Crystal, System, Method, Remark, Result
AP-stacked bilayer PtS2 along the sliding path from AbC AcB to AbC BaC, "biaxial strain of -4%, stacking sequence read from the bottom up, capital letters denote anions", optB86b-vdW, not checked against measurements, maximum shear stress along the interlayer sliding path 477 MPa
bilayer of GaSe-type GaInS2 (S-Ga-In-S from the bottom) on SnSe2 sliding from AbC AccA to AbC BaaB stacking, "sites labeled bottom to top, uppercase for anions and lowercase for cations, strained to the same lattice parameter", DFT-LDA, not checked against measurements, τ_max out of AbC AccA stacking 288 MPa
bilayer of GaSe-type Ga2SSe (Se-Ga-Ga-S from the bottom) on SnS2 sliding from AbC AbbA to AbC BccB stacking, "sites labeled bottom to top, uppercase for anions and lowercase for cations, strained to the same lattice parameter", r2SCAN+rVV10, not checked against measurements; the shear stress is rough, peak interlayer shear stress (out of AbC BccB stacking) 291 MPa
parallel bilayer of GaSe-type InS on SnSe2 sliding from AbC AbbA to AbC BccB stacking, "sites labeled bottom to top, uppercase for anions and lowercase for cations, strained to the same lattice parameter", DFT-LDA, not checked against measurements, peak interlayer shear stress (out of AbC AbbA stacking) 431 MPa
a bilayer of GaSe-type Ga2SSe (S-Ga-Ga-Se from the bottom) on HfS2 sliding from AbC AbbA to AbC BccB stacking, "sites lettered from the bottom, anions in capitals, strained to a common lattice", DFT-LDA, not checked against measurements, peak interlayer shear stress (out of AbC AbbA stacking) 483 MPa
bilayer of GaSe-type GaInS2 (S-In-Ga-S from the bottom) on ZrS2 sliding from AbC AccA to AbC BaaB stacking, "sites labeled bottom to top, uppercase for anions and lowercase for cations, strained to the same lattice parameter", r2SCAN+rVV10, not checked against measurements; the shear stress is rough, τ_max out of AbC AccA stacking 339 MPa
bilayer of GaSe-type GaInTe2 (Te-Ga-In-Te from the bottom) sliding from AbbA BaaB to AbbA CbbC stacking, "anion positions in capital letters, lowest atomic plane first", r2SCAN+rVV10, not checked against measurements; the shear stress is rough, peak interlayer shear stress (out of AbbA BaaB stacking) 261 MPa